Within HSE, a Zr–Al defect pair (Zr_{La}–Al_{La}) in hexagonal lanthana (P3̄m1) (charge 0, spin 1/2, about Cs symmetry, nucleus: La with 7 O at 2.37 to 2.78 Å, 6.43 Å from the atom with the most spin, mean of 2 alike) (remark: hardly checked against measurements for such a metal; this charge is never the stable one; the isotropic part lacks core polarization) is found to have a smallest-magnitude principal value of the ¹³⁹La hyperfine tensor of 7.61 MHz, a principal ¹³⁹La hyperfine coupling of second-largest magnitude of 7.90 MHz and a largest-magnitude principal value of the HFC tensor A(¹³⁹La) of 8.15 MHz.
A La–Ga defect pair (La_{Zr}–Ga_{Hf}) in HZO (HfZrO₄) (Pc) (polar orthorhombic phase, Hf and Zr in alternate (001) planes, charge -1, spin 1/2, about C1 symmetry, nucleus: La with 8 O at 2.32 to 2.78 Å, part of the defect, 4.43 Å from the atom with the most spin) was studied in HSE (remark: this charge is never the stable one; the isotropic part lacks core polarization), where its smallest-magnitude principal value of the ¹³⁹La hyperfine tensor equals 36.2 MHz, its principal ¹³⁹La hyperfine coupling of second-largest magnitude equals 36.6 MHz and its largest-magnitude principal value of the HFC tensor A(¹³⁹La) equals 105 MHz.